Calculated properties

We ran r²SCAN ΔSCF on r²SCAN+rVV10 geometries on a surface Ti atom (bonded to H and 5 N; 0.1 Å below the adsorbate-free surface's top heavy atom; one of 2 alike) beside intact adsorbed SiH4 on pristine TiN(100) (coverage = 0.86/nm2) (remark: its lab check passed, but had no case like this) and found that its Ti 2p3/2 relative binding energy (substrate line set to zero) is 0.10 eV, its initial-state contribution to the Ti 2p3/2 core-level shift relative to the substrate peak is 0.17 eV and its final-state contribution to the Ti 2p3/2 core-level shift relative to the substrate peak is -0.07 eV.